BaPt₂Cd (#166) / PET-OMat-S (machine-learned potential) / lowest optical phonon at the zone centre (negative if imaginary) 45.78 cm⁻¹